Calculated properties

With GGA-PBE, we obtain for orthorhombic ZrVB4 in No. 71 (remark: doubtful: it includes the strain energy of another functional's geometry) an energy of mixing from ZrB2 and VB2 in the P6/mmm structure of 95.13 meV/atom.